Simulation summary

1. the reaction CH3Br* → CH3* + Br* on Mo/Si-terminated tetragonal MoSi2(110): rev-vdW-DF2 length of the breaking C-Br bond in the transition state 2.62 angstrom, magnitude of the TS imaginary frequency with the slab atoms held fixed 284 1/cm, net charge on the adsorbate at the saddle point (Bader partitioning) -0.40 e, ZPE correction to E_a,fwd -0.11 eV